At the PBEsol level, tetragonal Al2RhMo5 (#115) shows a bulk modulus K of 235 GPa.
According to PET-OMat-S (machine-learned potential), rhombohedral In3B4P6As (#160) has a bulk modulus K of 86 GPa.
According to SevenNet-0 (machine-learned potential), RbNa2TeF (P4/mmm) has a bulk modulus K of 25 GPa.
According to PET-OMAD-S (machine-learned potential), trigonal GaB2NP2 (#156) has a bulk modulus K of 160 GPa.
According to r2SCAN, monoclinic Al4Ag5Zn3 (#8) has a bulk modulus K of 102 GPa.
At the PBEsol level, orthorhombic Au2MoTa (#47) shows a bulk modulus K of 229 GPa.
At the LDA level, full-Heusler Pd2LiGe shows a bulk modulus K of 157 GPa.
According to HSE06, cubic AlBa2SbO6 (#225) has a bulk modulus K of 166 GPa.